DFT results

compound	space group	case	functional	remark	principal ⁷Li hyperfine value (smallest in size) [MHz]	principal ⁷Li hyperfine value (middle in size) [MHz]	principal ⁷Li hyperfine value (largest in size) [MHz]
beta-gallium oxide	C2/m	C$_\text{O}$–Li$_\text{Ga}$ complex, charge +1, spin 1/2, on the Ga site with 6 O at a mean 2.00 Å and the O site with 4 Ga at a mean 2.01 Å, about Cs symmetry, nucleus: Li with 3 O at 1.78 to 1.92 Å and 1 C at 2.11 Å, part of the defect, 2.11 Å from the atom with the most spin	HSE06	this charge is never the stable one	16.8	16.9	29.6